DFT results

r2SCAN+rVV10 predicts that a 4-atom Mg cluster on bare Ge(100), with buckled dimers (p(2×2)) (lowest flat-lying form) (remark: an atom lies within the surface; the flat form isn't level) has a shortest Mg-Mg distance within the cluster of 2.94 Å, a shortest distance to a surface Ge atom of 2.58 Å, a net Hirshfeld spin moment on the cluster of 0.0 μB and an adhesion energy against the free cluster frozen in this shape (positive if bound) of 7.42 eV. DFT-PBEsol gives monoclinic ZrO2, space group P21/c, with Si on 3.12% and Sn on 3.12% of cation sites (zero pressure, one Zr30SiSnO64 SQS) (remark: not checked against measurements) an energy relative to the polar Pca21 phase of -44.7 meV per formula unit. RPBE predicts that Ta diffusing along the Ir(111)/TiN(111) CSL interface (Ti termination) (16:13 surface unit cells, twist angle 13.9°, in-plane strain in TiN of 0.8% and 0.8%) (remark: the same calculation in r2SCAN missed its lab check; an idealized interface; metastable, as the host can rebuild around the defect) has a segregation energy from its most stable site in bulk Ir (negative if bound) of 0.17 eV. DD-PBE0 on HSE06 geometries predicts that substitutional silicon complexed with a carbon self-interstitial (Si_C–C_i) in diamond (C) (charge +1, spin 1/2, about Cs symmetry, nucleus: C with 4 C at 1.36 to 1.54 Å, 2.31 Å from the atom with the most spin) has an isotropic ¹³C hyperfine coupling a of 34.6 MHz, an axial ¹³C hyperfine coupling b (A∥ = a + 2b) of 3.28 MHz and a net spin on the atom (in its Voronoi cell) of 0.021 electrons. RPBE on r2SCAN+rVV10 geometries predicts that the Mo(110)/w-Al0.67Sc0.33N(0001)/Mo(110) capacitor in short circuit (8 cation planes thick, ordered alloy with zigzag chains of the rarer cation, bcc Mo strained to fit the film, single domain, with Mg in place of all the outermost cations at its top interface, polarized away from the top interface) (remark: not checked against measurements) has an out-of-plane electric field in the film (negative if it opposes the polarization) of -1.6 MV/cm. r2SCAN+rVV10 predicts that a shorted capacitor of polar (Pca21) Hf0.5Zr0.5O2 (001) between Mo(110) electrodes (8 cation planes thick, ordered alloy, bcc Mo strained to fit the film, abrupt single-domain model, polarization counted from cubic fluorite, polarized from bottom to top, with one added O atom in the bottom electrode, one per 79 Å², neutral cell, planes counted from the interface that the polarization points away from) (remark: not checked against measurements) has a density of states at the Fermi level in cation plane 1 of 0.094 per eV per cation, a density of states at the Fermi level in cation plane 2 of 0.0055 per eV per cation, a density of states at the Fermi level in cation plane 3 of 0.00034 per eV per cation, a density of states at the Fermi level in cation plane 4 of 3.1e-05 per eV per cation, a density of states at the Fermi level in cation plane 5 of 5.3e-05 per eV per cation and a density of states at the Fermi level in cation plane 6 of 0.00068 per eV per cation. DFT (r2SCAN) predicts that layered hexagonal (held flat) AlN with O on 6.25% of the anion sites and compensating vacancies on 2.08% of the cation sites (clamped to the wurtzite phase's (0001) plane at -1% biaxial strain, Al47N45O3 cell) (remark: not checked against measurements) has an energy relative to the wurtzite film of 486.5 meV per formula unit. r2SCAN+rVV10 predicts that the band of the rock of CH3 bonded to C (mixed with the wag of CH2 bonded to C and Ir; the 2nd highest in wavenumber of 3 such; 2 modes per cell) at the reacting site after the step ZnEt* → Zn* + Et* (earlier: ZnEt2 dissociates at its bond to Et) on bare Ir(111) (1.0 nm² cell) (remark: such values missed their lab check in r2SCAN+rVV10; noisy force constants; the product may have lower forms) has a harmonic wavenumber (intensity-weighted mean) of 949 cm-1 and a harmonic wavenumber with D in place of H of 705 cm-1. r2SCAN + T-matrix and Boltzmann transport predicts that a gallium-on-silicon substitution (GaSi) in β-Si3N4 (space group P63/m) (neutral defect, S = 1/2, directionally averaged) (remark: this method missed its lab check; leaves out scattering by the defect's spin or reorientation; may not be converged in the phonon mesh; this method makes the pure crystal's conductivity far too high; sensitive to a small gap between the defect's levels) has a lattice thermal conductivity at 300 K (1e17 defects/cm³) of 204 W/(m K), a lattice thermal conductivity at 300 K (1e18 defects/cm³) of 198 W/(m K), a lattice thermal conductivity at 300 K (1e19 defects/cm³) of 161 W/(m K), a lattice thermal conductivity at 300 K (1e20 defects/cm³) of 81.0 W/(m K) and a lattice thermal conductivity at 300 K (1e21 defects/cm³) of 31.6 W/(m K). LAK on r2SCAN geometries predicts that an O atom (bonded to 3 In and 1 Zn; 2.87 Å from the defect) at interstitial H (charge +1; as a hydroxyl; nearest metals Zn at 2.4 Å, In at 2.5 Å, Zn at 2.5 Å, In at 2.9 Å and Zn at 3.1 Å) in amorphous In-Zn mixed oxide with a molar In-to-Zn ratio of 2:1 (remark: such values missed their lab check; a learned potential made the glass) has a quadrupole coupling C_Q of ¹⁷O of 3.22 MHz. hybrid DFT (HSE06) predicts that a manganese-on-gallium substitution complexed with a scandium-on-gallium substitution (MnGa–ScGa) in hexagonal GaN (charge -1, spin 5/2, about Cs symmetry, nucleus: Ga with 4 N at 1.90 to 1.96 Å, 3.19 Å from the atom with the most spin, mean of 2 alike) (remark: the isotropic part lacks core polarization) has a principal ⁶⁹Ga hyperfine value (smallest in size) of 7.84 MHz, a principal ⁶⁹Ga hyperfine value (middle in size) of 8.69 MHz and a principal ⁶⁹Ga hyperfine value (largest in size) of 9.97 MHz. DFT (r2SCAN) predicts that Ta at the Σ7 (321)[-111] symmetric tilt grain boundary in fcc Cu (substituting for Cu 1.8 Å from the boundary plane, one solute atom per 0.96 nm²) (remark: this method missed its lab check) has a segregation energy from a substitutional site in bulk Cu (negative if bound) of -0.58 eV. DFT (r2SCAN) gives an O atom (bonded to 1 In and 2 Ga; 2.95 Å from the defect) at an O vacancy (charge +2; the missing O was bonded to 1 In and 2 Ga; nearest metals In at 2.4 Å, Ga at 2.4 Å, Zn at 2.7 Å, Zn at 2.8 Å and Zn at 3.0 Å) in amorphous In-Ga-Zn oxide (In:Ga:Zn = 1:2:1) (remark: such values missed their lab check; a learned potential made the glass) a quadrupole coupling C_Q of ¹⁷O of 5.79 MHz and a field-gradient asymmetry η of 0.45. rev-vdW-DF2 predicts that the band of the O-H stretch of hydrogen-bonded OH bonded to Si (one mode per cell) at the reacting site before the step Hf-O-H* + Hf(NMe2)4 → Hf-O-Hf(NMe2)3* + HNMe2 (earlier: HfCl4 binds at O-H and loses Cl as HCl, then H2O replaces the grafted group's Cl with OH, releasing HCl (three times)) on α-cristobalite SiO2(101) with 4.9 single silanols per nm² (1.6 nm² cell) (remark: such values missed their lab check in r2SCAN+rVV10) has a harmonic wavenumber of 3229 cm-1. harmonic transition-state theory on rev-vdW-DF2 gives the reaction Rh(acac)(cod)* → Rh(cod)* + acac* on Rh(111) precovered with 10.2 Si per nm² (1.57 nm² cell, acac: acetylacetonate, cod: 1,5-cyclooctadiene) (remark: this method missed its lab check on clean surfaces' barriers; only an estimate, as no saddle converged; may be too fast, as any rise to the separated fragments isn't counted) a log10 of the reaction probability per collision from the gas (300 °C) of 0.0. DFT (r2SCAN) gives a sodium-on-iridium substitution (NaIr) in Ir1 Si1 (space group Pnma) a Bader charge of Na of 0.76 e, a magnetic moment of Na of 0 μB, a relaxation volume of 6.5 Å³, a shortest Na-Si distance of 2.57 Å and a shortest Na-Ir distance of 2.78 Å. HSE06 on r2SCAN geometries predicts that an O atom (bonded to 2 Ga and 1 Zn at 1.82 to 2.02 Å) in amorphous Ga-Zn mixed oxide with a molar Ga-to-Zn ratio of 2:1 (sample 3, generated by quenching, no defect introduced) (remark: such values missed their lab check; a learned potential made the glass) has a quadrupole coupling C_Q of ¹⁷O of 4.25 MHz. r2SCAN molecular dynamics predicts that one impact of a neutral 25 eV Ar atom on substrate-free single-layer h-BN (incident along the normal, on a line that passes 0.08 Å from N at the top and 1.38 Å from B at the top, slab at 0 K, at the moment of the greatest force on the projectile) (remark: one trajectory, not a mean) has a force on the projectile of 26.5 eV/Å, a distance from the projectile to the nearest N atom of 1.73 Å, a depth of the projectile (below the host's highest atom, negative above it) of -1.41 Å and a kinetic energy of the projectile of 10.11 eV. TASK predicts that the sulfur-vacancy–nitrogen complex near the interface of amorphous-HfO2-capped monolayer WS2 (z = 1.5 Å into the WS2 monolayer, with z = 0 at interface 1) (remark: one site in one model; shallow levels aren't counted) has a stable charge with the Fermi level at the VBM of monolayer WS2 of 1 e and a stable charge with the Fermi level at the CBM of monolayer WS2 of -1 e. rev-vdW-DF2 predicts that SiH3 adsorbed on the Ni/Si-terminated (111) surface of NiSi precovered with Ni at 7.8 nm⁻² (periodic surface cell of 1.16 square nanometres) (remark: an adsorbed state may be short-lived) has a shortest bond from adsorbate Si to surface Ni of 2.26 Å, a shortest bond from adsorbate H to surface Ni of 1.61 Å and a longest Si-H bond length within the adsorbate of 1.75 Å. DFT (r2SCAN) predicts that InAlP2 (P-4m2) with Mg on 3.12% of the Al sites (3.4×10²⁰ cm⁻³) (ordered alloy, periodic array of neutral dopants, at the undoped r2SCAN lattice, no spin-orbit coupling) (remark: not checked against measurements) has a Fermi level below the valence band edge of 0.143 eV and a Fermi level below the conduction band edge of 2.051 eV. r2SCAN + harmonic transition-state theory gives near-interface O vacancy in SiO2/Si(001) (0.1 Å into the Si from interface 1, total charge 0, reaction: Si-Si + HCl → Si-Cl + H-Si) (remark: one path at one site in one model; only H's modes are counted; no tunnelling; not checked against measurements) a kinetic isotope effect on the forward rate, hydrogen over deuterium (at 125 °C) of 2.3, a kinetic isotope effect on the forward rate, hydrogen over deuterium (at 400 °C) of 1.8, a kinetic isotope effect on the reverse rate, hydrogen over deuterium (at 125 °C) of 2.7 and a kinetic isotope effect on the reverse rate, hydrogen over deuterium (at 400 °C) of 1.9. ωB97M-V//ωB97X-D3(BJ) (ωB97X-V for some structures) gives the gas-phase protolysis Ru(CH3)Cp(CO)2 + HCOOH → Ru(HCOO)(CH3)(CO)2 + CpH a Eckart tunneling factor at the highest transition state (100 °C) of 1.2, a Eckart tunneling factor at the highest transition state (200 °C) of 1.1, a Eckart tunneling factor at the highest transition state (300 °C) of 1.1 and a Eckart tunneling factor at the highest transition state (400 °C) of 1. HSE06 on r2SCAN geometries gives an O atom (bonded to 1 In and 2 Ga; 2.53 Å from the defect) at an O vacancy (charge +2; the missing O was bonded to 2 Ga and 1 Zn; nearest metals Ga at 2.0 Å, Ga at 2.3 Å, Ga at 2.6 Å, Zn at 2.7 Å and In at 3.4 Å) in amorphous In-Ga-Zn oxide (In:Ga:Zn = 1:4:1) (remark: such values missed their lab check; a learned potential made the glass; includes a lasting rearrangement of the glass) a quadrupole coupling C_Q of ¹⁷O of 4.95 MHz.